Simulation summary

non-crystalline In-Zn oxide of metal composition In:Zn = 5:1, O atom (bonded to 3 In; to 4 In without the defect; 2.29 Å from the defect) at an O vacancy (charge +2; the missing O was bonded to 4 In; nearest metals In at 2.4 Å, In at 2.4 Å, In at 2.6 Å, In at 2.7 Å and In at 3.6 Å)
functional: HSE06 on r2SCAN geometries
remark: such values missed their lab check; a learned potential made the glass
C_Q(¹⁷O): 6.19 MHz

tellurantimony (antimony telluride), Li interstitial, with the pure elements as reservoirs
functional: HSE06
remark: an unsure finite-size correction; a lower state may be missing; not checked against measurements
formation energy (EF = Eg/2): -1.08 eV
thermodynamically stable charge state at EF = E_VBM + Eg/2: 1 e
defect formation energy at the valence band maximum (q = +1): -1.32 eV

H3O⁺-assisted cleavage of the Mo–O bond by HF in water for the MoO2(OH)-OMoO2OH cluster model of MoO3, 3 further explicit waters, etchant at 1 mol/L, its parts already together, a path on which the metal first binds the new group
functional: ωB97M-V/SMD//B3LYP-D4
remark: this method missed its lab check; rough, as its top isn't a saddle; the metal has fewer neighbors than in many solids, so may react far more easily than its film; the metal may hold too few waters; ωB97M-V's barriers on metals are below measured ones; forms with a further bridge, which can be much lower, were left out
free energy of activation ΔG_act (25 °C, max. rise from reactants or any prior minimum): 33.5 kJ/mol
base-10 logarithm of the per-bond Eyring rate in s⁻¹ at 25 °C and a pre-associated etchant concentration of 1 mol L⁻¹: 6.9

MoSi2 growth on Si-terminated h-MoSi2(10-11) by thermal ALD with sequential MoBr4 and Si3H8 pulses, doses: 10 Pa for 2 s then 100 Pa for 10 s, with 5 s purges
functional: a mean-field microkinetic model on RPBE//rev-vdW-DF2 (worse than guessing on published processes)
remark: this model missed its lab check; growth from the precursor alone may be false; some by-products' volatility is assumed; saturation is unsure, as dense layers rebuild the surface; no growth of MoSi2; that may be false, as this functional puts deposition too far uphill
net Mo gain per ALD cycle at a substrate temperature of 100 °C: 0.00 atoms/nm²
net Si gain per ALD cycle at a substrate temperature of 100 °C: 0.00 atoms/nm²
net Mo gain per ALD cycle at a substrate temperature of 300 °C: -0.016 atoms/nm²
net Si gain per ALD cycle at a substrate temperature of 300 °C: -0.032 atoms/nm²